With r2SCAN+rVV10, we obtain for ThGeTe (I4/mmm) a formation energy of -1.15 eV atom⁻¹.
With r²SCAN, we obtain for Mg2Sn2As3P (C2) a formation energy of -0.41 eV atom⁻¹.
With HSE06+D3, we obtain for Sr(OH)2 (Pnma) a formation energy of -1.97 eV atom⁻¹. As measured, it has a formation enthalpy of -959.4 kJ/mol, or -1.989 eV/atom (298 K).
Calculations on NiWO4 (P2/c) with r2SCAN+U yield a formation energy of -1.94 eV atom⁻¹. Experiment gives it a formation enthalpy of -270.9 kcal/mol (298 K).
Calculations on Pr2SiO4(CN2) (P-1) with r2SCANh yield a formation energy of -2.57 eV atom⁻¹.
Calculations on Ac2TeSe (R-3m) with r2SCAN+rVV10 yield a formation energy of -1.97 eV atom⁻¹.
Calculations on Sr6CdZr(BO3)6 (R-3) with HSE yield a formation energy of -2.85 eV atom⁻¹.
Calculations on Sr2Ti3O8 (C2/m) with HSE yield a formation energy of -3.23 eV atom⁻¹.
With r2SCAN+U, we obtain for cubic RbNiF3 a formation energy of -2.65 eV atom⁻¹.
With r2SCAN+rVV10, we obtain for Y3AsTe3 (P21/m) a formation energy of -1.67 eV atom⁻¹.
Calculations on Mg6Se5S (C2/m) with r2SCAN+rVV10 yield a formation energy of -1.50 eV atom⁻¹.
With HSE, we obtain for GePN3 (P21) a formation energy of -0.21 eV atom⁻¹.
With r2SCAN+rVV10, we obtain for SnSi7 (P-43m) a formation energy of 0.08 eV atom⁻¹.
With r2SCAN0, we obtain for AgSbSiO5 (Pnna) a formation energy of -1.88 eV atom⁻¹.
Calculations on Li2Ba2In (C2/c) with r²SCAN yield a formation energy of -0.27 eV atom⁻¹.
With r2SCAN+rVV10, we obtain for SrSn2O3 (Pnma) a formation energy of -2.00 eV atom⁻¹.
Calculations on Fe2AsP (Pmc21) with r²SCAN yield a formation energy of -0.23 eV atom⁻¹.
Calculations on Na4ZnO3 (Cc) with r2SCAN+U yield a formation energy of -1.51 eV atom⁻¹.
With r2SCAN+rVV10, we obtain for Y2RuCd (P4/mmm) a formation energy of -0.40 eV atom⁻¹.
Calculations on TlFeF3 (Cmmm) with r2SCAN+U yield a formation energy of -2.31 eV atom⁻¹.
Calculations on NdAlGe (I41md) with r²SCAN yield a formation energy of -0.78 eV atom⁻¹.
Calculations on La6WO12 (R-3) with r²SCAN yield a formation energy of -3.50 eV atom⁻¹. When La6WO12 (phase not stated) is measured, the formation enthalpy is -6412 kJ/mol.
With HSE, we obtain for ErZnAsO (P4/nmm) a formation energy of -1.97 eV atom⁻¹.
With r²SCAN, we obtain for ferroelectric LiNbO3 (R3c) a formation energy of -2.80 eV atom⁻¹. In the lab, LiNbO3 (R3c) shows a formation enthalpy of -1365.2 kJ/mol (hexagonal, 298 K).